| compound | case | method | remark | result |
|---|---|---|---|---|
| clean (-111)-oriented monoclinic HfO2 surface | N atom (bonded to 2 C, and to Hf of the surface) of intact adsorbed pyridine, coverage 0.76 × 10¹⁴ cm⁻² | HSE06 ΔSCF on r²SCAN+rVV10 geometries | not checked against measurements | core-level N 1s binding-energy shift (relative to N bonded to 2 C in gaseous pyridine) 0.79 eV |
| Hf(N(CH3)2)2(NH3)Cp adsorbed on Hf/N-terminated HfN(100) | - | RPBE//rev-vdW-DF2 | the same calculation in rev-vdW-DF2 missed its lab check; the program warned about an electronic state | E_f (vs. Hf(s), CH4(g), NH3(g), H2(g)) 9.83 eV |